DFT results

Formula & System & Functional & Remark & O Bader charge (ground state) [e] & Final-state Bader charge of O, including the core-hole charge [e] & Increase in the adsorbate's Bader electron population with the core hole (an overestimate of the charge transfer) \\
\hline
dehydrated a-SiO$_2$ (strained, exposed Si sites, 1.4 free OH nm⁻²) & O atom (in C3H7O; bonded to C, and to Si of the surface; accepting an H bond from O) of reacted iPrOH (split into C3H7O (on Si) and H (on O)), coverage 0.69 per nm² & r2SCAN on r2SCAN+rVV10 geometries & one small patch, and a learned potential made the glass; the surface is metastable, as it has a lower form; other products may be lower & -1.38 & -0.78 & 0.18 \\